Within HSE06, the C–Ga complex (C(O)–Ga(Si)) in α-quartz SiO2 (charge -1, spin 1, about C1 symmetry, nucleus: Si with 3 O at 1.62 to 1.63 Å and 1 C at 1.77 Å, 1.77 Å from the atom with the most spin) (remark: the isotropic part lacks core polarization) is found to have a ²⁹Si HFC Axx (principal value of smallest magnitude) of 17.2 MHz, a ²⁹Si hyperfine parameter A2 (principal values ordered by magnitude) of 20.2 MHz and a ²⁹Si principal hyperfine coupling constant of largest magnitude of 25.1 MHz.

[Co(C3H3N2)(H2O)5]²⁺ dissolved in water (octahedral, quintet, ligand bound by 1 ring N; ligand, in any protonation state: imidazole) was studied in B3LYP-D4/C-PCM with no outer waters (remark: a ligand is largely a radical, so the oxidation state is only formal), where its bond distance d(O–H) for the H with the most positive atomic charge equals 0.971 Å, its zero-point energy equals 476.9 kJ mol⁻¹ and its number of atoms directly bonded to the cobalt atom equals 6.